{"formula": "tetragonal TaMn2P2", "sg": "I4/mmm, tetragonal", "case": "on the lattice of ZrMn2P2", "xc": "optPBE-vdW", "D(E) averaged from about 0.2 eV below to about 0.2 eV above EF [states/eV per atom]": 1.028}
{"formula": "trigonal MgHg5Te6", "sg": "P3m1, trigonal", "case": "+1.5% uniaxial strain along [11-20], other dimensions held", "xc": "PBEsol+D3(BJ)", "strain energy [meV atom⁻¹]": 1.818, "longitudinal stress in uniaxial tension (+) or compression (−) [GPa]": 1.157}
{"formula": "orthorhombic Sc2CuS", "sg": "Cmcm, orthorhombic", "xc": "r2SCAN meta-GGA", "unit-cell edge length a [angstrom]": 3.652, "lattice parameter b [angstrom]": 20.96, "c lattice constant [angstrom]": 3.726, "density [g/cc]": 4.320, "mean NN distance [angstrom]": 2.560}
{"formula": "L12 YPd3", "xc": "r2SCAN meta-GGA", "D(E) averaged from about 0.2 eV below to about 0.2 eV above EF [states/eV per atom]": 0.424, "mean carrier speed at the Fermi energy [10⁵ m/s]": 5.036}
{"formula": "RuNi3", "sg": "Pm-3m", "xc": "PET-OMat-S (machine-learned potential)", "frequency of the lowest Γ-point optical mode (negative values denote imaginary frequencies) [cm-1]": 178.5}
{"formula": "triclinic AgHg2InSe2S2", "sg": "P1, triclinic", "xc": "DFT (PBEsol)", "formation energy [eV/atom]": -0.29}
{"formula": "Ni4Cu5In3", "sg": "P3m1", "xc": "r2SCAN meta-GGA", "calculated Eg [eV]": 0.00}
{"formula": "tetragonal VGe2", "sg": "I4/mmm, tetragonal", "xc": "HSE06 hybrid DFT", "D(E) averaged from about 0.2 eV below to about 0.2 eV above EF [states/eV per atom]": 0.319, "mean carrier speed at the Fermi energy [10⁵ m/s]": 6.597, "arithmetic mean of the Voigt and Reuss shear moduli [GPa]": 119.7, "polycrystalline Young's modulus (Hill) [GPa]": 285.4, "C11 [GPa]": 246.5, "C12 [GPa]": 135.8}